Simulation summary

Sr3CrAlO6 in R-3c | PBE+U | heat of formation: -3.0 eV per atom